First-principles data

Q: What does TASK give for V_Ga–2H near the a-SiO2/a-InGaZnO4 interface (2.6 Å into the amorphous InGaZnO4 from interface 1) (remark: one site in one model; the glass itself may hold the carrier; includes a wider rearrangement of the stack; the same calculation in HSE06 missed its lab check)?
A: The (+1/-1) charge transition level above the VBM of amorphous InGaZnO4 is 0.31 eV.

Task: estimate the r2SCAN result for near-interface oxygen vacancy in a-Al2O3/a-InGaZnO4 (6.4 Å into the amorphous InGaZnO4 from interface 1, at a site bonded to 2 In + 2 Zn) (remark: one site in one model; one charge is only metastable; the glass itself may hold the carrier; the defect moves or rebonds away from this site; not converged with the cell's size; a lower structure may be missing; the same calculation in HSE06 missed its lab check).
Answer: (+2/0) charge transition level above the VBM of amorphous InGaZnO4 2.11 eV